DFT results

Within r²SCAN+rVV10 with HSE06 band edges, a Te dopant on a Sb site (TeSb) in zinc-blende InSb (remark: this method missed its lab check) is found to have an upper limit of the stable charge-state range of 1 e and a minimum stable charge state of 0.00 e.

Within r2SCAN, D022 Al3Hf(112) with one adsorbed O atom per cell (surface area per cell: 116 Å²) is found to have a mean Al-O bond length at the interface with the substrate, added-atom bonds only of 1.85 angstrom and a mean Hf-O bond length at the interface with the substrate, added-atom bonds only of 2.05 angstrom.

a Pca2_1 ZrO<sub>2</sub> (100) slab in vacuum (8 cation layers) (polar c axis, 2 O replaced with F (2 F per O) on each face of a 26 Å² surface cell) was studied in one-shot HSE06 on r²SCAN+rVV10 orbitals and geometries (remark: not checked against measurements), where its surface energy σ (mean of both faces, relative to the crystal and free HF and H2O at 0 K) equals -1.10 J/m2, its excess energy over the bulk monoclinic (P21/c) polymorph and free HF and H<sub>2</sub>O molecules at 0 K equals -158.8 meV per cation, its ΔE<sub>bulk</sub> of the parent phase relative to the m-phase (P21/c) equals 62.4 meV per cation, its reaction energy ΔE<sub>r</sub> of the pristine film with HF, releasing H<sub>2</sub>O, per O replaced by 2 F (negative if favourable) equals -1.992 eV and its ΔIP vs. bare film (bulk VBM reference, mean of both surfaces) equals 1.59 eV.

the aqueous conversion of [Ru(C4H5NO4)(H2O)3]⁺ (octahedral, doublet, ligand bound by 1 amine N and 2 carboxyl O) to [Ru(C4H6NO4)(OH)(H2O)3]⁺ (octahedral, doublet, ligand bound by 1 amine N and 1 carboxyl O, protonated at carboxyl O) (balanced by liquid water; ligand, in any protonation state: L-aspartate) was studied in LC-ωPBE-D3(BJ)/SMD//B3LYP-D4 with no outer waters (remark: not checked against measurements), where its ΔG°(25 °C) equals 31.7 kJ mol⁻¹.

Ti(NH)F<sub>2</sub>* → Ti(HF)NF* on N/Ti-terminated TiN(100) was studied in rev-vdW-DF2, where its N-H bond length in the transition state (breaking bond) equals 3.27 angstrom, its F-H bond length in the transition state (forming bond) equals 0.94 angstrom, its rigid-slab imaginary frequency at the first-order saddle point, given as a positive number equals 175 cm⁻¹, its net charge on the adsorbate at the saddle point (Bader partitioning) equals -0.35 e and its E<sub>ZPE</sub>(TS) − E<sub>ZPE</sub>(IS) equals -0.02 eV.

Within r2SCAN, an O vacancy near the interface of SiO2 on Si0.75Ge0.25(001) strained to Si (0.7 Å into the amorphous SiO2 from interface 2, at a site bonded to 2 Si) (remark: one site in one model; the same calculation in HSE06 missed its lab check) is found to have a disproportionation energy U_eff for 2 D^q → D^(q+1) + D^(q−1), q = +1 of -1.56 eV.

the gas-phase reaction Zr(NiPr2)4 → Zr(NiPr2)3 + NiPr2 was studied in ωB97M(2)//PBE0-D3(BJ) (remark: not checked against measurements; the functionals disagree widely), where its bond dissociation enthalpy (BDE) at 298 K equals 342.8 kJ mol⁻¹.

Within LAK, Li<sub>7</sub>Ge<sub>2</sub> (No. 65) (structure optimized with r2SCAN, axes chosen so that b > a > c) is found to have a mean Fermi velocity v<sub>F</sub> of 6.30 ×10⁵ m/s.

Within ωB97M-V//r²SCAN+rVV10, the reaction [C2F3O2]* + Hf(NMe2)4 → NMe2* + [C2F3O2]Hf(NMe2)3 (Hf(NMe2)4 = tetrakis(dimethylamido)hafnium) at a full inhibitor layer of CF3COOH (bound by CF3COOH + NH2* → C2O2F3* + NH3; 3.4 per nm²), less one molecule per cell, on a-Si<sub>3</sub>N<sub>4</sub> surface bearing 4.3 NH<sub>2</sub> groups and 4.3 NH groups per nm² (1.16 nm² supercell) (remark: not checked against measurements; its edge-sharing tetrahedra may be unusually reactive; one patch of a glass that a learned potential made; the slab has a lower form) is found to have a reaction energy to the adsorbed products, relative to the separated reactants of -1.52 eV and a net reaction energy with reactants and products at infinite separation of -0.86 eV.

Within rev-vdW-DF2//r²SCAN+rVV10, TiCl4 adsorbed on hydroxylated α-Al2O3(0001), with 5.1 terminal OH and 5.1 bridging OH per nm² (coverage 0.73 per nm², intact) (remark: not checked against measurements) is found to have a ΔE<sub>ads</sub> (negative means binding) of -0.89 eV.

A vacancy complexed with a N substitutional (VSi–NSi) in diamond cubic Si (No. 227) (charge 0, spin 1/2, about Cs symmetry, nucleus: Si with 4 Si at 2.35 to 2.36 Å, 5.88 Å from the atom with the most spin) was studied in r²SCAN on HSE06 geometries, where its spin density integrated over the atom's Voronoi cell equals 0.015 electrons.

Within ωB97M-V/C-PCM//B3LYP-D4, the aqueous cleavage of the Si-O bond of Si(OH)3-OSiH3 (a cluster model of SiO2) by H3PO4 (3 further explicit waters, etchant at 1 mol/L, associative path) (remark: this method missed its lab check) is found to have a Gibbs energy change ΔG for forming the prereaction complex from the separated reactants at 25 °C of 28.7 kJ mol⁻¹, a G<sub>rel</sub> of the 1st TS (forming Si–O bond, 25 °C, zero at separated reactants) of 39.6 kJ mol⁻¹, a G(first intermediate, adduct) − G(separated reactants) at 25 °C of 36.4 kJ mol⁻¹, a Gibbs free energy of the second intermediate (adduct) relative to the separated reactants at 25 °C of 70.9 kJ mol⁻¹ and a ΔG(separated reactants → product complex) at 25 °C of 27.3 kJ mol⁻¹.

N(CH<sub>3</sub>)<sub>3</sub>_ads → CH<sub>3</sub>N(CH<sub>2</sub>)CH<sub>3</sub>_ads + H_ads on aluminum-terminated Al<sub>3</sub>Ti(110) was studied in harmonic transition-state theory on RPBE//rev-vdW-DF2 (remark: a lower minimum than the products' lies just after the saddle), where its log10(k<sub>rev</sub>/s⁻¹) at 300 °C, per site at unit coverages equals 2.9.

the gas-phase dissociation ZrEt⁻ → Zr + C2H5⁻ was studied in ωB97M-V//ωB97X-D3(BJ) (remark: not checked against measurements; an atom's spin-orbit lowering may be too small), where its dissociation energy (T = 0 K) equals 3.19 eV.

Within r2SCAN, a Si dangling bond (backed by three Si) near the interface of Al-doped HfO2/SiO2 on Si(001) (0.7 Å into the Si from interface 1, the upper (001) face of Si against SiO2) (remark: one site in one model; the same calculation in HSE06 failed its lab check) is found to have an ε(0/-1) − E<sub>VBM</sub>, Si of 0.59 eV.

Within r²SCAN+rVV10, CO2 adsorbed on bare RuAl(110) (coverage 1.00 per nm², intact) is found to have a net atoms-in-molecules (Bader) charge on the adsorbate of -0.67 e and a change in surface work function due to the adsorbate of 0.45 eV.